Crystal	Symmetry	Case	Functional	Cell volume per atom [Å^3/atom]
Bi4GeSe7	P-3m1, trigonal	-	HSE06+D3	26.3
Ti3NbC4	Cmmm	no spin	DFT (r2SCAN)	10.4